First-principles data

crystal & symmetry & method & result \\
\hline
Al$_{3}$In$_{2}$N$_{5}$ & P6$_{3}$/mmc & r2SCAN & volumetric mass density 4.33 g/cm3; ΔE vs. competing phases 290 meV atom⁻¹; cohesive energy per atom 4.68 eV per atom \\
Al$_{2}$NbTi$_{2}$ & Pmn2$_{1}$ & r2SCAN & volumetric mass density 4.89 g/cm3; ΔE vs. competing phases 23 meV atom⁻¹; cohesive energy per atom 4.98 eV per atom; DOS at E$_{F}$ 0.49 per eV per atom \\